DFT results

Hafnium on the tungsten site (Hf(W)) in tetragonal Ta3W (space group P4/mmm, #123) (1 in 8) was studied in optB88-vdW (remark: doubtful: it includes the strain energy of another functional's geometry), where its substitution energy equals 0.39 eV. Within PBEsol, a neutral chlorine-site vacancy (V(Cl)) (site 1 of 3) in monoclinic La4CoCl5 (space group C2/m, #12) (30-atom cell, from the pure elements) is found to have a formation energy of 4.08 eV. Ag substituting for Mg in MgPt5P (space group P4/mmm) (1 in 4) was studied in SCAN, where its density of states within about 0.4 eV of the Fermi level equals 0.462 states/eV per atom. orthorhombic CrPt5(010) surface (space group Cmmm, #65) (5.8 Å film) was studied in r2SCAN, where its density of states within about 0.2 eV of the Fermi level equals 1.092 states/eV per atom, its spin polarisation near the Fermi level equals 25.02 % and its largest spin moment on one atom equals 3.056 μB. Within PBEsol, orthorhombic CsTlCu2Cl4(010) surface (space group I222, #23) (4.0 Å film) is found to have a surface energy of 0.12 J/m2. Cobalt on the boron site (Co(B)) in rhombohedral SrB2PtO6 (space group R-3, #148) (1 in 8) was studied in r2SCAN+rVV10, where its substitution energy equals 4.57 eV. Within PET-OMat-S (machine-learned potential), tetragonal MgLa2Zn3 (space group P4/mmm, #123) (remark: doubtful: it relaxed to a cell whose proportions differ from the given one's by over 8%) is found to have a shear modulus (Hill average) of 16.23 GPa, a Young's modulus (Hill average) of 43.05 GPa, an elastic constant C11 of 52.40 GPa, an elastic constant C12 of 30.04 GPa, an elastic constant C13 of 36.58 GPa and an elastic constant C33 of 67.97 GPa. Within HSE06, trigonal AgZnGa (space group P3m1, #156) is found to have a computed band gap of 0.00 eV.